Simulation summary

Q: What does HSE give for K2RhGaH6 (Fm-3m)?
A: The heat of formation is -0.24 eV per atom.

Q: What does GGA-PBEsol give for NaY2Po3 (P-3m1)?
A: The room-temperature resistivity is 73.5 uOhm cm.

Q: What does GGA-PBEsol give for MgTlBiH (P4/nmm)?
A: The crystal density is 8.74 g/cc and the Fermi-level density of states is 0.29 per eV per atom.

Task: estimate the r²SCAN result for cubic CsKMg$_2$F$_6$ (Pm-3m, #221).
Answer: computed VBM–CBM gap 8.04 eV

Task: estimate the r²SCAN result for tetragonal BiThN (P4/nmm, #129).
Answer: heat of formation -1.40 eV per atom

Q: What does r²SCAN give for orthorhombic Y$_3$Ru$_6$Sn$_5$ (Immm, #71)?
A: The heat of formation is -0.37 eV per atom.

Task: estimate the vdW-DF-cx result for orthorhombic NbO$_2$I (Ama2, #40).
Answer: heat of formation -2.08 eV per atom

Task: estimate the GGA-PBEsol result for MgGa2ZrN4 (R3m).
Answer: average volume per atom 12.0 Å³ per atom